Simulation summary

Ca2RhSi2 (C2/m) / DFT-r2SCAN / states at the Fermi level per eV per atom of its element (Ca 3d): 0.28 / states at the Fermi level per eV per atom of its element (Rh 4d): 0.40 / states at the Fermi level per eV per atom of its element (Si 3p): 0.36
Li6MnBr8 (Fm-3m) / r²SCAN+U / energy above hull: 5 meV/atom / density: 3.68 g/cm³